Simulation summary

With AFQMC, we obtain for BaSrSbCl in R3m a cohesive energy Ec of 3.746 eV atom⁻¹.
With AFQMC, we obtain for AsOF in P21 a cohesive energy Ec of 3.890 eV atom⁻¹.
With AFQMC, we obtain for AlPS2Se2 in P1 a cohesive energy Ec of 3.647 eV atom⁻¹.
With AFQMC, we obtain for AgAlS2 in P3m1 a cohesive energy Ec of 4.000 eV atom⁻¹.